{"compound": "CaIr", "space_group": "P63/mmc", "method": "DFT-r2SCAN", "nearest neighbours (Ir–Ir) [Å]": 2.40, "nearest neighbours (Ca–Ir) [Å]": 3.04}
{"compound": "HfTi2Ga", "space_group": "Cmcm", "method": "DFT-r2SCAN", "nearest neighbours (Ti–Ti) [Å]": 2.72, "nearest neighbours (Ti–Ga) [Å]": 2.75, "nearest neighbours (Hf–Ga) [Å]": 2.80}
{"compound": "Pd6PtCu", "space_group": "P4/mmm", "method": "DFT-r2SCAN", "nearest neighbours (Pd–Cu) [Å]": 2.71, "nearest neighbours (Pd–Pd) [Å]": 2.71, "nearest neighbours (Pd–Pt) [Å]": 2.74}
{"compound": "MnPd5Al2", "space_group": "I4/mmm", "method": "DFT-r2SCAN", "nearest neighbours (Pd–Al) [Å]": 2.56, "nearest neighbours (Mn–Pd) [Å]": 2.81, "nearest neighbours (Pd–Pd) [Å]": 2.81}
{"compound": "Hf3Ru3GeAs2", "space_group": "P-62m", "method": "DFT-r2SCAN", "nearest neighbours (Ru–Ge) [Å]": 2.52, "nearest neighbours (Ru–As) [Å]": 2.53, "nearest neighbours (Hf–As) [Å]": 2.76}
{"compound": "MgIn8Sn2", "space_group": "C2/m", "method": "DFT-r2SCAN", "nearest neighbours (In–In) [Å]": 2.93, "nearest neighbours (In–Sn) [Å]": 2.99, "nearest neighbours (Mg–In) [Å]": 3.02}
{"compound": "Mg3HfPt12", "space_group": "P4/mmm", "method": "DFT-r2SCAN", "nearest neighbours (Mg–Pt) [Å]": 2.76, "nearest neighbours (Pt–Pt) [Å]": 2.78, "nearest neighbours (Hf–Pt) [Å]": 2.79}
{"compound": "NaLiPaCl6", "space_group": "P-31c", "method": "r2SCAN+rVV10", "nearest neighbours (Li–Cl) [Å]": 2.57, "nearest neighbours (Pa–Cl) [Å]": 2.65, "nearest neighbours (Na–Cl) [Å]": 2.79}